* bare Ru(0001) versus dried amorphous SiO2, with strained, exposed Si and 1.4 free OH per nm², initial uptake of tricarbonyl(trimethylenemethane)ruthenium with no inhibitor, precursor partial pressure 10 Pa: transition-state theory on rev-vdW-DF2//r2SCAN+rVV10 (no better than guessing on published processes) (remark: this method missed its lab check on sticking probabilities; first steps on ideal surfaces, not a film's selectivity; one patch of a glass that a learned potential made; the limits are for a further step that takes 1 s or no time; the slab has a lower form; this approach missed its lab check on selectivity; uptake on Ru(0001) may be too high; uptake on dried SiO2 is rough) lower limit of log10 of the uptake rate on Ru(0001) over that on dried SiO2 (150 °C) 9.0, lower limit of log10 of the uptake rate on Ru(0001) over that on dried SiO2 (250 °C) 8.2, lower limit of log10 of the uptake rate on Ru(0001) over that on dried SiO2 (350 °C) 7.7, upper limit of log10 of the uptake rate on Ru(0001) over that on dried SiO2 (150 °C) 10.6, upper limit of log10 of the uptake rate on Ru(0001) over that on dried SiO2 (250 °C) 12.0, upper limit of log10 of the uptake rate on Ru(0001) over that on dried SiO2 (350 °C) 12.9